Crystal & Space group & Case & Theory & Remark & Result \\
\hline
a Si dangling bond (backed by two C and one N) near the interface of nitrided SiO2 on 4H-SiC(11-20) & - & 0.6 Å into the 4H-SiC from interface 1, total charge 0, reaction: Si• + H2O → Si-OH + H & hybrid DFT (HSE06) & one path at one site in one model; an end point may not be fully relaxed; not checked against measurements & energy of the initial state with respect to the neutral dangling bond plus free H$_2$O 0.22 eV; ΔE$_{FS}$ vs. DB⁰ + H$_2$O(g) 0.29 eV \\
P substituting for Sc at the Σ11 (113)[1-10] symmetric tilt grain boundary in L12 Al3Sc & - & solute coverage 1.81 atoms/nm² & PBEsol + Landauer transport & the same calculation in r2SCAN missed its lab check on pure metals' clean boundaries; the solute changed the boundary's structure; may not be converged & added area-specific resistance vs. the undoped boundary -0.31 fΩ m²; resistance-area product 1.41 fΩ m²; 1 − T̄ (T̄ = mean electron transmission probability) 44.7 %; ballistic Landauer conductance per unit area 0.3180 ×10¹⁵ S/m² \\
bare C54-phase TiSi$_2$(001) & - & bis(2,4-dimethylpentadienyl)ruthenium adsorbed, lateral cell area: 1.57 nm² & r2SCAN+rVV10 & not checked against measurements; crowded by its periodic images; includes a rearrangement of the surface; the adsorbed molecule has a nearly broken bond; the slab has a lower form & adsorption energy of the intact molecule, negative when bound -3.71 eV \\
a-Al$_2$O$_3$ with OH coverage of 7.2 nm⁻² & - & C atom (bonded to 3 H and O; one of 4 alike) of intact adsorbed Hf(OMe)4, coverage = 0.90/nm2 & HSE06 ΔSCF on r2SCAN+rVV10 geometries & its lab check passed, but had no case like this; one small patch, and a learned potential made the glass; the surface is metastable, as it has a lower form; partly dissociated, with a bond stretched by over 18%; a bond of the surface opens & C 1s BE (vs. E$_{vac}$ of the adsorbate-free surface, one-point calibration to experiment) 291.37 eV \\
freestanding monolayer 2H-WSe$_2$ under 4% biaxial tension with one W vacancy & - & - & hybrid DFT (HSE06) & such values missed their lab check & ε(0/+) − E$_v$ 0.00 eV; E$_c$ − ε(0/+) 1.49 eV; vacuum-aligned ε(+1/0) -5.60 eV; ε(−/0) − E$_v$ 0.98 eV; E$_c$ − ε(−/0) 0.50 eV; vacuum-aligned ε(0/-1) -4.61 eV \\
underdense amorphous InGaZnO$_4$ of density 5.53 g/cm³ & - & In atom (neighbours O at 2.08, 2.12, 2.16, 2.17, 2.27 and 2.58 Å; nearest metal Ga at 2.99 Å; 4.58 Å from the defect) at an O vacancy holding one H (charge 0; as H on metal; the missing O was bonded to 1 In, 1 Ga and 1 Zn; nearest metals Zn at 1.8 Å, In at 2.4 Å, Ga at 2.8 Å, In at 3.2 Å and Zn at 3.4 Å) & LAK on r2SCAN geometries & not checked against measurements; a learned potential made the glass; it may ionize in a larger cell; the isotropic part lacks core polarization; this form is never the stable one in HSE06 & isotropic ¹¹⁵In HFCC 63.2 MHz; smallest-magnitude eigenvalue of the In-115 hyperfine matrix 62.2 MHz; middle eigenvalue of the In-115 hyperfine matrix (ordered by magnitude) 62.5 MHz; ¹¹⁵In A-tensor principal value (largest by absolute value) 64.9 MHz \\
adsorbed CN on Ni(111) & - & - & r2SCAN+rVV10//rev-vdW-DF2 & the same calculation in rev-vdW-DF2 missed its lab check & E$_{form}$ (ref. CH$_4$(g), NH$_3$(g), H$_2$(g)) 2.21 eV \\
gaseous BeI2 & - & name: beryllium diiodide & binary-encounter-Bethe (BEB) theory on Hartree-Fock orbitals with an ωB97M-V threshold & not checked against measurements & maximum total electron-impact ionization cross section 12.3 Å²; energy of the electron-impact ionisation cross-section maximum 53 eV \\
adsorbed MoO$_2$I on Mo(110) & - & - & detailed balance with unit sticking on RPBE//rev-vdW-DF2 & the same calculation in rev-vdW-DF2 missed its lab check on binding energies; a bond is so stretched that an adsorbate may be little more than its pieces; some starts fell apart, so it may be short-lived & base-10 logarithm of the desorption rate constant in s⁻¹ at 200 °C -26.7; base-10 logarithm of the desorption rate constant in s⁻¹ at 300 °C -18.8; base-10 logarithm of the desorption rate constant in s⁻¹ at 400 °C -13.2 \\
low quartz (SiO$_2$) & - & phosphorus–boron complex (P$_{Si}$–B$_{Si}$), charge +1, spin 1/2, about C1 symmetry, nucleus: O with 2 Si at 1.61 to 1.62 Å, 4.47 Å from the atom with the most spin & hybrid DFT (HSE06) & - & ¹⁷O isotropic hyperfine coupling constant -4.93 MHz; ¹⁷O axial hyperfine parameter b with A∥ = a + 2b -4.02 MHz; oxygen-17 quadrupole coupling constant (QCC) -5.42 MHz; EFG asymmetry parameter η 0.12; local spin population from Voronoi analysis 0.021 electrons; s contribution to the site's PAW-sphere spin magnetisation 0.001 electrons \\
bcc W(110) / Rh2Si-terminated MnP-type RhSi(101) junction & - & stack order bottom → top, 11:3 coincidence-lattice match, strained by at most 2.2%, twist angle 4° between consecutive crystals' close-packed rows & DFT (r2SCAN) & an idealized interface & electrons lost per unit area by the lower W (Bader analysis, negative if gained) 2.9 e/nm²; net areal Bader charge of the upper RhSi layer -2.9 e/nm² \\
clean (-111)-oriented monoclinic ZrO$_2$ surface & - & surface O atom (bonded to 2 Zr, and to Mo of the adsorbate; 0.2 Å above the adsorbate-free surface's top heavy atom) beside intact adsorbed MoO2Cl2, coverage = 0.75/nm2 & r2SCAN ΔSCF on r2SCAN+rVV10 geometries & its lab check passed, but had no case like this; at best metastable, as a reacted form is lower & O 1s BE (vs. E$_{vac}$ of the adsorbate-free surface, one-point calibration to experiment) 535.53 eV; O 1s BE shift from the substrate signal 0.38 eV; initial-state O 1s chemical shift referenced to the substrate signal 0.46 eV; final-state component of the O 1s CLS (referenced to the substrate line) -0.08 eV \\
Pb$_2$ZrTiO$_6$ & R3m, #160 & antimony at the titanium position (Sb$_{Ti}$) & DFT (r2SCAN) & this charge state isn't settled & nearest-neighbour distance d$_{NN}$ of Sb (neighbour: O), charge +1 1.95 Å; distance of the Sb atom from the lattice site, charge +1 0.10 Å; nearest-neighbour distance d$_{NN}$ of Sb (neighbour: O), charge -1 2.09 Å; distance of the Sb atom from the lattice site, charge -1 0.04 Å \\
MnP-type PdSi & Pnma & (101) top surface, current in that plane and perpendicular to [010], single crystal with fully diffuse surfaces & r2SCAN + a Boltzmann size-effect model & not checked against measurements; its bulk resistivity comes from a calculation that missed its lab check & line resistivity at 295 K (5 nm CD, aspect ratio 1) 47.2 μΩ cm; line resistivity at 295 K (10 nm CD, aspect ratio 1) 30.3 μΩ cm; line resistivity at 295 K (20 nm CD, aspect ratio 1) 21.8 μΩ cm \\
Cl-terminated Si(111) & - & reaction GeH4(g) + Cl* → H* + GeH3Cl(g) (exchange with a surface group; the two bonds swap partners) at a surface Si atom, 1.15 nm² slab cell & HSE06-D3(BJ)//r2SCAN+rVV10 with a CCSD(T) cluster correction & not checked against measurements & adsorption energy of the reactant before it reacts (negative values mean binding) -0.18 eV; ΔE$_{rxn}$ from the separated reactants to the separated products 0.25 eV; reaction energy from separated reactants to adsorbed products, before desorption -0.05 eV; desorption energy of the gas-phase product 0.30 eV \\
gaseous PtOCl⁻ & - & triplet, anion of: chlorooxoplatinum & ωB97X-D3(BJ) & - & zero-point energy E$_{ZP}$ 0.091 eV \\